{"compound": "aqueous Si–N cleavage of the Si(NHSiH3)(OH)2-NHSiH3 cluster model of SiN_x with water as the reactant and NH3 as the promoter", "system": "microsolvated by 3 extra waters, 1 mol/L etchant, associative route", "method": "LC-ωPBE-D3(BJ)/SMD//B3LYP-D4", "remark": "this method missed its lab check", "Gibbs energy of the reactant complex relative to the separated reactants (25 °C) [kJ/mol]": 16.8, "Gibbs energy of the first transition state relative to the separated reactants (Si-O forms and H transfer, 25 °C) [kJ/mol]": 50.7, "Gibbs energy of the first intermediate relative to the separated reactants (adduct, 25 °C) [kJ/mol]": 52.2, "Gibbs energy of the second transition state relative to the separated reactants (H transfer, 25 °C) [kJ/mol]": 64.9, "Gibbs energy of the second intermediate relative to the separated reactants (adduct, 25 °C) [kJ/mol]": 35.3, "Gibbs energy of the product complex relative to the separated reactants (25 °C) [kJ/mol]": -12.9}
{"compound": "aqueous cleavage of the Si-O bond of SiF3-OSi(CH3)3 (a cluster model of a silylated oxide or low-k film) by water", "system": "associative route in pure H₂O, 3 explicit waters in addition to the reactants", "method": "r2SCAN-D4/SMD//B3LYP-D4", "remark": "this method missed its lab check", "Gibbs energy of the reactant complex relative to the separated reactants (25 °C) [kJ/mol]": 26.2, "Gibbs energy of the first intermediate relative to the separated reactants (adduct, 25 °C) [kJ/mol]": 18.3, "Gibbs energy of the second intermediate relative to the separated reactants (adduct, 25 °C) [kJ/mol]": 14.6, "Gibbs energy of the third intermediate relative to the separated reactants (adduct, 25 °C) [kJ/mol]": 22.4, "Gibbs energy of the fourth transition state relative to the separated reactants (Si-O breaks, 25 °C) [kJ/mol]": 38.5}
{"compound": "aqueous cleavage of the Si-O bond of Si(OH)3-OB(OH)3⁻ (a cluster model of borosilicate glass) by HF with HCl", "system": "3 extra explicit H2O, [preassociated etchant] = 1 M, associative mechanism", "method": "LC-ωPBE-D3(BJ)/SMD//B3LYP-D4", "remark": "this method missed its lab check", "Gibbs energy of the reactant complex relative to the separated reactants (25 °C) [kJ/mol]": -27.4, "Gibbs energy of the first transition state relative to the separated reactants (Si-F forms, 25 °C) [kJ/mol]": 18.3, "Gibbs energy of the first intermediate relative to the separated reactants (adduct, 25 °C) [kJ/mol]": 0.5, "Gibbs energy of the second intermediate relative to the separated reactants (adduct, 25 °C) [kJ/mol]": -11.0, "Gibbs energy of the third transition state relative to the separated reactants (H transfer, 25 °C) [kJ/mol]": 9.4, "Gibbs energy of the third intermediate relative to the separated reactants (adduct, 25 °C) [kJ/mol]": -3.5}
{"compound": "the aqueous cleavage of the Sc-O bond of ScCl2(H2O)-OSc(OH)2(H2O) (a cluster model of Sc2O3) by HCl", "system": "3 further explicit waters, etchant at 1 mol/L, its parts already together, a path on which the metal first binds the new group", "method": "ωB97M-V/SMD//B3LYP-D4", "remark": "this method missed its lab check; includes the metal's uptake of water; the metal may hold too few waters; forms with a further bridge, which can be much lower, were left out", "Gibbs energy of the reactant complex relative to the separated reactants (25 °C) [kJ/mol]": -127.3, "Gibbs energy of the first transition state relative to the separated reactants (Sc-Cl forms, 25 °C) [kJ/mol]": -112.2, "Gibbs energy of the intermediate relative to the separated reactants (with the bond whole and a new group other than water on the metal, 25 °C) [kJ/mol]": -153.1, "Gibbs energy of the second transition state relative to the separated reactants (Sc-O breaks, 25 °C) [kJ/mol]": -91.0, "Gibbs energy of the product complex relative to the separated reactants (25 °C) [kJ/mol]": -115.9}